Computed values

Task: estimate the HSE06 hybrid DFT result for PbSn4HgSe6 (P2/m, No. 10) ((010) in-plane biaxial strain of +3%, no out-of-plane cell relaxation).
Answer: electronic density of states near the Fermi level (within about 0.4 eV) 0.107 states/eV per atom